formula  space group  system  theory  remark  isotropic HFCC for ¹³C [MHz]  dipolar part of the ¹³C hyperfine interaction, (A∥ − A_iso)/2 [MHz]
4H-SiC  P63mc  F on C's site next to P on Si's site, 4H polytype, charge +1, spin 1/2, on the hexagonal site of Si and the quasi-cubic site of C, about C1 symmetry, nucleus: C with 4 Si at 1.88 to 1.89 Å, 1.88 Å from the atom with the most spin  r2SCAN on HSE06 geometries  in a test radical the isotropic part was over 25% off the all-electron value  11.7  3.30